DFT results

Na2Ca6Mg3MnIr4O24 (space group P-1)
functional: DFT (r2SCAN)
modulus of rigidity: 81 GPa
Young's modulus E: 205 GPa

LiHg2InS4(102) surface (space group I-4)
functional: r²SCAN+rVV10
E_surf: 0.52 J m-2

WMoO3 (space group R-3)
functional: r²SCAN+U
calculated bandgap: 3.10 eV

Cu2Ga5O2N (space group Pmm2)
functional: DFT (r2SCAN)
E_form: -0.58 eV atom⁻¹